Computed values

With DFT (PBEsol), we obtain for Br on the Cl site (2-fold site) in H8CdCuO4Cl4 (space group P-1, #2) (sublattice concentration 1/12) (remark: doubtful) a net spin moment of the cell of 3 μB.